| crystal | symmetry | system | method | result |
|---|---|---|---|---|
| intermetallic MnFePtCo | P4mm | - | DFT (PBE) | density of states within about 0.2 eV of the Fermi level 0.670 states/eV per atom; mean Fermi velocity 3.056 10⁵ m/s; spin polarisation near the Fermi level -55.89 %; largest spin moment on one atom 3.550 μB |
| rock-salt TiN | Fm-3m | (001) surface, 4.2 Å film | DFT (LDA) | density of states within about 0.2 eV of the Fermi level 0.524 states/eV per atom |